{"formula": "the aqueous equilibrium [CeF3(H2O)5]⁺ ⇌ [CeF3(OH)(H2O)3] + H2O + H⁺", "xc": "LC-ωPBE-D3(BJ)/SMD//B3LYP-D4 with no outer waters and a literature proton hydration energy", "remark": "the same calculation in ωB97M-V/SMD missed its lab check; the method's mean absolute error on like measurements is 4.1 log units", "dissociation constant (pKa, 25 °C)": 3.2}